PBE+D4 predicts that the Cl_O defect (next to 4 Be) in Be3CuO4 in Amm2, orthorhombic (1 in 16) has a total spin moment m_s of the cell of 2.943 μ_B and a maximum atom-resolved spin moment of 0.487 μ_B. HSE06@PBE gives a 2D sheet of BN an IP of 6.6 eV.